Simulation summary

- TiN (Fm-3m), freestanding (100) thin film (t = 1.06 nm), 5 atomic layers: RPBE on rescaled r²SCAN geometries density of states at the Fermi level 0.451 states/(eV atom)
- Cu (Fm-3m), free-standing 0.72 nm thick (100) film, 4 atomic layers, with 7.8 F atoms/nm² adsorbed in an ordered layer on the top face: PBEsol on rescaled r²SCAN geometries density of states at the Fermi level (per atom of the conductor) 0.286 states/(eV atom)
- W (Im-3m), H atoms dispersed at random in the lattice interstices, 12.0 per 100 lattice sites: LDA on PBEsol geometries density of states at the Fermi level 0.53 states/(eV atom)
- a-CoAl, melt-quenched, begun with parallel moments: LDA on PBEsol geometries (remark: a learned potential made the glass) density of states at the Fermi level 0.91 states/(eV atom), energy above the Pm-3m crystal 0.365 eV/atom
- RhSi (P213), free-standing [100] NW (diameter 1.06 nm), 32 atoms per repeat, as Rh16Si16: PBEsol on rescaled r²SCAN geometries density of states at the Fermi level 0.320 states/(eV atom)
- CoSi2 (Fm-3m), phosphorus atoms randomly occupying silicon lattice sites, 5.8 per 100 lattice sites, or 9% of the Si sites: LDA on PBEsol geometries density of states at the Fermi level 0.29 states/(eV atom)
- Al4Ca (I4/mmm), vacancies created by randomly removing Al atoms, 6.0 per 100 lattice sites, or 8% of the Al sites: r²SCAN on PBEsol geometries (remark: the lattice partly rebuilt itself on relaxing; a cell changed shape, which a film might not allow) density of states at the Fermi level 0.29 states/(eV atom)
- MoSi2 (I4/mmm), antisite disorder, long-range order parameter 0.90, where 1 is ordered and 0 random: r²SCAN on PBEsol geometries (remark: run without spin, though such a defect may be magnetic) density of states at the Fermi level 0.21 states/(eV atom), energy above the perfect crystal 0.167 eV/atom
- RuAl (Pm-3m), freestanding (111) thin film (t = 0.78 nm), 9 atomic layers, both faces Al-terminated, with 6.5 Cl atoms/nm² adsorbed in an ordered layer on the top face: r²SCAN density of states at the Fermi level (per atom of the conductor) 0.493 states/(eV atom)
- CoSi (P213), randomly placed C atoms on Si sites, 6.2 per 100 lattice sites, or 12% of the Si sites: GGA-PBEsol density of states at the Fermi level 0.24 states/(eV atom)
- NiAl (Pm-3m), free-standing 1.29 nm thick (100) film, 9 atomic layers, both faces Al-terminated: RPBE on rescaled r²SCAN geometries density of states at the Fermi level 0.532 states/(eV atom)
- NiSi (Pnma), freestanding (010) thin film (t = 1.84 nm), 11 atomic layers, with 3.5 O atoms/nm² adsorbed in an ordered layer on the top face: RPBE on rescaled r²SCAN geometries density of states at the Fermi level (per atom of the conductor) 0.353 states/(eV atom)
- a-Ir20Al80, melt-quenched: LDA on PBEsol geometries (remark: a learned potential made the glass) density of states at the Fermi level 0.30 states/(eV atom)
- Ta2N (P-3m1), randomly placed Ti atoms on Ta sites, 12.1 per 100 lattice sites, or 18% of the Ta sites: LDA on PBEsol geometries density of states at the Fermi level 0.42 states/(eV atom)
- HfN (Fm-3m), randomly placed Cl atoms on N sites, 12.0 per 100 lattice sites, or 24% of the N sites: GGA-PBEsol (remark: the lattice partly rebuilt itself on relaxing; a cell changed shape, which a film might not allow; not fully relaxed) density of states at the Fermi level 0.37 states/(eV atom)
- TiSi (Pnma), free-standing [001] NW (diameter 0.55 nm), 8 atoms per repeat, as Ti4Si4: RPBE on rescaled r²SCAN geometries density of states at the Fermi level 0.831 states/(eV atom)
- Al3Ti (I4/mmm), free-standing [001] NW (diameter 0.61 nm), D022 structure, 16 atoms per repeat, as Al12Ti4: PBEsol on rescaled r²SCAN geometries (remark: partly reconstructed from the ideal cut) density of states at the Fermi level 1.21 states/(eV atom)
- Ir (Fm-3m), phosphorus atoms randomly occupying iridium lattice sites, 12.0 per 100 lattice sites: LDA on PBEsol geometries (remark: many defects may have changed form on relaxing; not fully relaxed) density of states at the Fermi level 0.87 states/(eV atom)
- Co (P63/mmc), H atoms dispersed at random in the lattice interstices, 6.2 per 100 lattice sites, begun with parallel moments: GGA-PBEsol density of states at the Fermi level 0.80 states/(eV atom)
- Mo2N (I41/amd), randomly placed H atoms on N sites, 3.1 per 100 lattice sites, or 9% of the N sites: GGA-PBEsol (remark: the perfect host distorts too; even the perfect host changes shape in PBEsol, so it may not keep this structure) density of states at the Fermi level 0.56 states/(eV atom)
- WSi2 (I4/mmm), freestanding (101) thin film (t = 1.78 nm), 18 atomic layers, both faces Si-terminated and cut 0.99 Å above the next W layer: PBEsol on rescaled r²SCAN geometries density of states at the Fermi level 0.405 states/(eV atom)
- W2N (I41/amd), hydrogen atoms randomly occupying nitrogen lattice sites, 6.2 per 100 lattice sites, or 19% of the N sites: LDA on PBEsol geometries density of states at the Fermi level 0.44 states/(eV atom)
- W5Si3 (I4/mcm), site-exchange disorder, long-range order parameter 0.76, where 1 is ordered and 0 random: GGA-PBEsol density of states at the Fermi level 0.54 states/(eV atom), energy above the perfect crystal 0.139 eV/atom
- Ru (P63/mmc), free-standing 0.62 nm diameter [2-1-10] nanowire, 6 atoms per repeat: RPBE on rescaled r²SCAN geometries (remark: functionals differ widely on its moments) density of states at the Fermi level 1.48 states/(eV atom)
- WC (P-6m2), free-standing 2.41 nm thick (0001) film, 17 atomic layers, both faces W-terminated: PBEsol on rescaled r²SCAN geometries density of states at the Fermi level 0.166 states/(eV atom)
- TiSi2 (Fddd), randomly placed interstitial N atoms, 6.2 per 100 lattice sites: LDA on PBEsol geometries density of states at the Fermi level 0.38 states/(eV atom)
- Ru2Al3 (I4/mmm), randomly placed Al vacancies, 6.0 per 100 lattice sites, or 10% of the Al sites: GGA-PBEsol density of states at the Fermi level 0.51 states/(eV atom)
- Al3Zr (I4/mmm), zirconium atoms randomly occupying aluminum lattice sites, D023 structure, 5.8 per 100 lattice sites, or 8% of the Al sites: GGA-PBEsol density of states at the Fermi level 0.39 states/(eV atom)
- Al (Fm-3m), free-standing 2.99 nm thick (100) film, 15 atomic layers: PBEsol on rescaled r²SCAN geometries density of states at the Fermi level 0.392 states/(eV atom)
- RhAl (Pm-3m), free-standing [100] NW (diameter 0.58 nm), 6 atoms per repeat, as Al3Rh3: PBEsol on rescaled r²SCAN geometries density of states at the Fermi level 0.623 states/(eV atom)
- Cu3Al (Pmmn), randomly placed Al vacancies, 6.2 per 100 lattice sites, or 25% of the Al sites: GGA-PBEsol density of states at the Fermi level 0.31 states/(eV atom)
- IrAl (Pm-3m), freestanding (110) thin film (t = 1.06 nm), 5 atomic layers, with 7.9 O atoms/nm² adsorbed in an ordered layer on the top face: RPBE on rescaled r²SCAN geometries density of states at the Fermi level (per atom of the conductor) 0.295 states/(eV atom)